First-principles data

At the DFT (PBEsol) level, a neutral Co-on-Fe antisite in B2 CoFe in Pm-3m (32-atom cell) shows a D(E) averaged from about 0.4 eV below to about 0.4 eV above E_F of 0.776 states/eV per atom, a spin polarization ratio near the Fermi energy of -59.48 %, a net μ_spin per cell of 71.46 μB and a largest local spin magnetic moment μ_spin of 2.785 μB.

At the DFT (PBE) level, orthorhombic ordered CrMo0.5W0.5N2 in Fmm2 (remark: doubtful) shows a D(E) averaged from about 0.4 eV below to about 0.4 eV above E_F of 0.668 states/eV per atom and a mixing energy relative to CrWN2 and CrMoN2 in the Pmm2 structure of -3.207 meV atom⁻¹.

According to r2SCAN meta-GGA, orthorhombic Zr3RuW2Si3 in Amm2 has a D(E) averaged from about 0.4 eV below to about 0.4 eV above E_F of 0.535 states/eV per atom, a spin polarization ratio near the Fermi energy of 1.96 % and a largest local spin magnetic moment μ_spin of 0.209 μB.

According to DFT (PBEsol), a germanium-on-antimony substitution (5-fold site) in tetragonal LaPd2Sb2 in P4/nmm (doped with 6.25% germanium) has a D(E) averaged from about 0.4 eV below to about 0.4 eV above E_F of 0.415 states/eV per atom.